Computed values

Compound; Symmetry; System; Functional; Ir isomer shift δ (vs. Ir metal) [mm/s]
hexagonal zirconium iridium arsenide (Zr6IrAs2); P-62m; 193Ir Mössbauer spectroscopy; DFT-r2SCAN; 2.82
orthorhombic YIrZn intermetallic; Cmcm; 193Ir Mössbauer spectroscopy; DFT-r2SCAN; 1.15
SrFeIrO6; P312; 193Ir Mössbauer spectrum; DFT-r2SCAN; 0.97
orthorhombic HfIrGa intermetallic; Pnma; 193Ir Mössbauer spectroscopy; DFT-r2SCAN; 1.41
orthorhombic BaIr2Ga2 intermetallic; Fddd; 193Ir Mössbauer spectroscopy; DFT-r2SCAN; 0.02
tetragonal TiMnIrGa intermetallic; I-4m2; 193Ir Mössbauer spectroscopy; DFT-r2SCAN; 0.63
monoclinic Ba8IrCu2 intermetallic; C2/m; 193Ir Mössbauer spectroscopy; r2SCAN+rVV10; 3.35
SrMg2Ir; Cmcm; 193Ir Mössbauer spectrum; DFT-r2SCAN; 1.48
tetragonal MoIrZn2 intermetallic; P4mm; 193Ir Mössbauer spectroscopy; DFT-r2SCAN; 0.42
tetragonal scandium iridium platinum germanide (Sc2IrPt3Ge4); P-4m2; 193Ir Mössbauer spectroscopy; DFT-r2SCAN; -0.64
tetragonal SrMg3Ir intermetallic; P4/nmm; 193Ir Mössbauer spectroscopy; DFT-r2SCAN; 0.92
Ba3IrC4; C2/m; 193Ir Mössbauer spectrum; DFT-r2SCAN; 1.46
SrIrSb2; Cmcm; 193Ir Mössbauer spectrum; r2SCAN+rVV10; -0.11
tetragonal Fe2IrPd intermetallic; P4/mmm; 193Ir Mössbauer spectroscopy; DFT-r2SCAN; 0.64
tetragonal IrCuSn4 intermetallic; I4_1/amd; 193Ir Mössbauer spectroscopy; DFT-r2SCAN; -0.53
tetragonal Ti2CrIr intermetallic; P4/mmm; 193Ir Mössbauer spectroscopy; DFT-r2SCAN; 1.78